Calculated properties

gas-phase reaction Ta(OEt)5 + NH3 → Ta(NH2)(OEt)4 + EtOH; PBE0-D3(BJ) (remark: not checked against measurements; the saddle lies below the separated products; the barrier from the reactants' complex may be much higher); single-step enthalpy barrier at 298 K from separated reactants: 8.9 kJ mol⁻¹; ΔS‡ (298 K, 1 bar), one step, relative to separated reactants: -162 J/(mol K)
the gas-phase reaction GaH2(iPr) → GaH3 + propene; r²SCAN-D4//PBE0-D3(BJ) (remark: the same calculation in ωB97M-V missed its lab check); single-step barrier height in enthalpy at 298 K: 112.4 kJ mol⁻¹